At the r²SCAN+D4 level, Cs3Ag2Cl3IBr (space group I-4m2, #119) (remark: doubtful: it includes the strain energy of another functional's geometry) shows an enthalpy of formation of -1.52 eV atom⁻¹.

According to PET-MAD-S 1.6 (machine-learned potential), Ta3Ir2PdGaAl2 (space group Amm2, #38) has an enthalpy of formation of -0.62 eV atom⁻¹.

According to r2SCAN meta-GGA, Fe9Co2Mn (space group P4/mmm, #123) has an enthalpy of formation of -0.05 eV atom⁻¹.

At the SCAN level, InAl5As4Sb2 (space group P3m1) (remark: doubtful: it includes the strain energy of another functional's geometry) shows an enthalpy of formation of -0.38 eV atom⁻¹.

According to RPA@r²SCAN, zinc titanium nitride (space group P3m1, #156) has an enthalpy of formation of -0.89 eV atom⁻¹.

At the r2SCAN meta-GGA level, Ca4N2ClI (space group R-3m, #166) shows an enthalpy of formation of -1.63 eV atom⁻¹.

At the BEEF-vdW level, Mg2ScN (space group R-3m, #166) shows an enthalpy of formation of -0.30 eV atom⁻¹.

According to DFT (PBEsol), Cs2USe4 (space group I4/mmm, #139) has an enthalpy of formation of -1.14 eV atom⁻¹.

At the r2SCAN meta-GGA level, Hf2Nb3CrN6 (space group P3m1, #156) (remark: doubtful) shows an enthalpy of formation of -1.30 eV atom⁻¹.

According to PET-OMat-S (machine-learned potential), Cr4TlGa (space group P4/nmm, #129) (remark: doubtful: it relaxed to a cell whose proportions differ from the given one's by over 8%) has an enthalpy of formation of 0.28 eV atom⁻¹.

At the HSE06 hybrid DFT level, HgZn3S3Te (space group R3m, #160) (remark: doubtful: it includes the strain energy of another functional's geometry) shows an enthalpy of formation of -0.63 eV atom⁻¹.

According to r²SCAN+D3(BJ), TaW2S2Se4 (space group P3m1) has an enthalpy of formation of -0.83 eV atom⁻¹.

At the r²SCAN-L level, Nb4ZrC4 (space group I4/m, #87) (remark: doubtful: it includes the strain energy of another functional's geometry) shows an enthalpy of formation of -0.73 eV atom⁻¹.

At the DFT (PBEsol) level, MgLi2SiS4 (space group Ama2, #40) shows an enthalpy of formation of -0.99 eV atom⁻¹.

According to r2SCAN meta-GGA, La2NiCu (space group P21/m, #11) has an enthalpy of formation of -0.23 eV atom⁻¹.

According to HSE06 hybrid DFT, Co2Pb5 (space group R-3m, #166) has an enthalpy of formation of 0.47 eV atom⁻¹.